DFT results

zinc-blende InP, Cᵢ diffusion, path: the lowest for long-range travel, charge +2; DFT-PBEsol (remark: a rival form or path lies close; the same calculation in r2SCAN missed its lab check); minimum eigenvalue of ΔPij = Pij(saddle) − ⟨Pij(ground state)⟩, averaged over orientations, P being the elastic dipole tensor (positive for expansion): -6.2 eV; intermediate principal component of the activation elastic dipole, saddle point minus orientation-averaged ground state (positive if it expands the crystal): 0.7 eV; largest principal value of the saddle-point elastic dipole tensor relative to the orientationally averaged ground-state dipole tensor (positive for lattice expansion): 4.8 eV